First-principles data

KMnInCl4 (P21/m) by r2SCAN+U+rVV10 -> net magnetization 0.00 μB per atom
CrScNa2S4 (P2/m, monoclinic) by DFT (r2SCAN) -> net magnetization 0.00 μB per atom
CrSr3Sb2O9 (P-3m1, trigonal) by r2SCAN+U -> net magnetization 0.24 μB per atom
FeCoRbCl6 (C2, monoclinic) by r2SCAN+U+rVV10 -> net magnetization 0.89 μB per atom
Ba3Cu2PuO9 (C2/m) by r2SCAN+U -> net magnetization 0.00 μB per atom
Al20Cr2Gd (Fd-3m, cubic) by DFT (r2SCAN) -> net magnetization 0.44 μB per atom
PdCrTe3 (R-3) by DFT (r2SCAN) -> net magnetization 0.00 μB per atom
Co4TiSc3 (P4/mmm, tetragonal) by DFT (r2SCAN) -> net magnetization 0.18 μB per atom